formula & symmetry & system & functional & result \\
\hline
LiH & - & Schottky pair, rock-salt & RPA+ on HSE06's orbitals & formation energy at infinite separation (fully ionized defects) 1.89 eV \\
(1 0 1)-oriented orthorhombic YbPdGa surface & Pnma, no. 62 & top layer PdGa, then Ga & r2SCAN & surface energy 1.18 J/m^2 \\
(0 0 1)-oriented triclinic Fe₂P₂O₇ surface & P1̄, no. 2 & top layer 2 O, then Fe & r2SCAN+U & Fe magnetic moment (topmost sites, within atomic spheres) 3.36 μ_B \\
orthorhombic BaLaAuTeSe₂ & Cmcm, no. 63 & substitutional F on the Se site & r2SCAN+rVV10 with HSE06 band edges & (+/-) transition level above the valence band 1.02 eV; (+/-) transition level below the conduction band 0.74 eV \\